Simulation summary

Task: estimate the r²SCAN result for Ag on Zn's site in MgZn7Se8 (F-43m) (an ordered alloy, on the 4b site with 4 Se neighbours at a mean 2.47 Å).
Answer: Bader charge of the Ag atom in charge state -1 0.30 e

Q: What does r2SCAN+rVV10 give for Ag in an interstitial position in trigonal Te (P3_121)?
A: The Bader charge of the Ag atom in charge state +1 is 0.18 e.

Q: What does r²SCAN give for interstitial Ag in Dy2O3 (Ia-3) (remark: the guest may have taken a host atom's site; this charge state isn't settled)?
A: The Bader charge of the Ag atom in charge state -2 is -0.52 e.

Task: estimate the r²SCAN result for interstitial Ag in Ta3N5 (Cmcm).
Answer: Bader charge of the Ag atom in charge state +3 0.73 e and Bader charge of the Ag atom in charge state +1 0.52 e

Task: estimate the r2SCAN+rVV10 result for an Ag-for-Cd substitution in zinc-blende CdTe (F-43m).
Answer: Bader charge of the Ag atom in charge state 0 0.15 e and Bader charge of the Ag atom in charge state -1 0.13 e